cubic In2O3, iron dopant on an indium site (Fe(In)), charge +1, spin 2, on the In site with 6 O at a mean 2.19 Å, about C2 symmetry, nucleus: In with 6 O at 2.17 to 2.21 Å, 3.36 Å from the atom with the most spin, mean of 2 alike by DD-PBE0 on HSE06 geometries -> quadrupole coupling eQVzz/h of ¹¹⁵In 167 MHz, net spin on the atom (in its Voronoi cell) 0.003 electrons
GaInO4Zn [P2/m], substitutional technetium on the gallium site, Ga and Zn ordered in rows, charge +3, spin 1/2, about Cs symmetry, nucleus: In with 6 O at 2.11 to 2.37 Å, 3.7 Å from the atom with the most spin, mean of 2 alike by DD-PBE0 on HSE06 geometries (remark: the sign means little, as η is near 1) -> quadrupole coupling eQVzz/h of ¹¹⁵In 188 MHz